Compound	Symmetry	Case	Method	Result
U2SbN2(101)	I4/mmm	film 10.9 angstroms in thickness	DFT-r2SCAN	electron work function 2.6 eV
La2Ag3GaAl4	P-4m2	neutral Al-on-La antisite, 30-atom cell, from the pure elements	PET-OMat-S (machine-learned potential)	energy of formation 3.2 eV